First-principles data

DFT-LDA gives a sheet of PtAsF (uniaxial strain ε$_{yy}$ = +3%, y in-plane and ⊥ shortest lattice vector) an energy relative to the unstrained structure of 3.934 meV/atom and a uniaxial membrane stress (negative in compression) of 1.287 N/m.